Simulation summary

LDA predicts that CSi5 in C2/m, no. 12 (remark: doubtful: it includes the strain energy of another functional's geometry) has a ΔHf of 0.43 eV/atom.
rSCAN gives ZrSiC2 in R3m, no. 160 (remark: doubtful: it includes the strain energy of another functional's geometry) a ΔHf of -0.10 eV/atom.
PET-MAD-S 1.6 (machine-learned potential) predicts that a 2D form of ScGe2SbSe5 in P3m1, no. 156 (1L) (remark: doubtful: it includes the strain energy of another functional's geometry) has a ΔHf of -0.65 eV/atom.
vdW-DF2 gives TaSTe in I-4m2, no. 119 (remark: doubtful: it includes the strain energy of another functional's geometry) a ΔHf of -0.58 eV/atom.